Simulation summary

Q: What does GFN1-xTB (tight binding) give for GeSi5N8 (space group Pm) (+2.25% shear strain between [001] and [010])?
A: The average electron effective mass is 0.89 m0.

Q: What does LAK give for TiWRuAl2 (space group I4mm) (-1% uniaxial strain along [100])?
A: The average DOS within approximately ±0.2 eV of the Fermi level is 0.636 states/eV per atom.

Task: estimate the SevenNet-0+D3(BJ) (machine-learned potential) result for In2GaAlO6 (space group R3).
Answer: elastic stiffness coefficient c44 65.89 GPa, Poisson's ratio from the Hill-averaged bulk and shear moduli 0.327, polycrystalline longitudinal sound velocity 6.629 km/s, S-wave velocity of the polycrystalline material 3.361 km/s and θD^el 503.3 K

Q: What does PBE give for NaMgBO3 (space group C2/c) (+0.5% uniaxial strain along [100]) (remark: without LO-TO splitting)?
A: The ω_max(Γ) is 1215 cm⁻¹.

Q: What does PBEsol give for Si3C5 (space group P-43m) (remark: without LO-TO splitting)?
A: The ω_max(Γ) is 894 cm⁻¹.

Task: estimate the HSE06 result for Cs3CoBr5 (space group I4/mcm) (+2% biaxial strain in the (001) plane).
Answer: calculated energy band gap 4.21 eV

Task: estimate the TPSS result for Cd4HfSnO8 (space group P2/m) (at 2.5 GPa).
Answer: calculated energy band gap 1.11 eV

Task: estimate the PBE result for Sr2ZrTiO6 (space group I4/m) (+3% biaxial strain in the (110) plane).
Answer: calculated energy band gap 2.59 eV